## CF3COOH on the 2×1 reconstructed Si(100) surface terminated by one H per dimer atom, coverage 0.85 per nm², reacted: 1 of its O on 1 Si, 1 of its C on 1 Si, inserted into a surface bond, and in the surface 1 Si-Si bond opened
ωB97M-V//r²SCAN+rVV10 results
remark: not checked against measurements; other products may be lower
reactive adsorption energy from the gas (negative if exothermic): -1.27 eV